We ran HSE06 on F-decorated O vacancy near the interface of amorphous Al2O3 on amorphous SiO2 (within non-crystalline Al2O3, 5.2 Å from interface no. 1) (remark: one site in one model; a nearby site is lower; a lower state of another sort isn't counted; includes a wider rearrangement of the stack; a lower structure may be missing; not checked against measurements) and found that its energy change on passivation, atoms exchanged with F2 molecules, Fermi level at midgap of amorphous Al2O3 (negative if exothermic) is -4.86 eV and its reaction energy for passivating the defect with HF and liberating 1/2 H2, Fermi level at the middle of the amorphous Al2O3 band gap (exothermic negative) is -1.95 eV.
We ran HISS on an O vacancy with added F near the interface of SiO2 on relaxed Si0.5Ge0.5(001) (0.0 Å into the amorphous SiO2 from interface 1) (remark: one site in one model; not checked against measurements) and found that its passivation energy ΔE_pass w.r.t. molecular F2 at EF − E_VBM = Eg/2 in Si0.5Ge0.5 (< 0 if exothermic) is -3.23 eV and its ΔEr of passivation by HF releasing 1/2 H2 (ΔEr < 0 exothermic), EF = midgap of Si0.5Ge0.5 is -0.19 eV.
We ran HSE06 on an N vacancy with added F near the Si3N4/Si(001) interface (within non-crystalline Si3N4, 0.3 Å from interface no. 1) (remark: one site in one model; the defect moves or rebonds away from this site; includes a wider rearrangement of the stack; its depth differs with its charge; not checked against measurements) and found that its reaction energy ΔE for passivation with a reservoir of F2 molecules (Fermi level in the middle of the silicon band gap, negative when exothermic) is -5.78 eV and its ΔE_pass (from HF, 1/2 H2 released, EF at Si midgap, negative if exothermic) is -2.88 eV.
We ran HSE06 on a V_N–2F complex near the interface of SiO2 on the polar GaN faces (at a depth of 1.3 Å in GaN, measured from interface 1 between its Ga face (0001) and SiO2) (remark: one site in one model; the defect moves or rebonds away from this site; includes a wider rearrangement of the stack; a lower state of another sort isn't counted; its rebonding leaves an atom further out short of a bond; not checked against measurements) and found that its passivation energy ΔE_pass w.r.t. molecular F2 at EF − E_VBM = Eg/2 in GaN (< 0 if exothermic) is -6.96 eV and its passivation reaction energy (negative if exothermic) from 2 HF, releasing H2 (Fermi level at mid-gap of GaN) is -1.15 eV.